DFT results

Task: estimate the HSE06 on r2SCAN+rVV10 geometries result for a t-Hf₀.₅Zr₀.₅O₂ (100) slab in vacuum (P42/nmc, 7 cation layers) (3.6 x 3.6 x 5.2 Å reference cell for hkl, interleaved Hf and Zr planes, uncovered surfaces) (remark: not checked against measurements; it may have no barrier to the lower form; only metastable; the k-mesh can miss a band edge).
Answer: depth of the bulk conduction band minimum below the mean vacuum level of the two faces 1.88 eV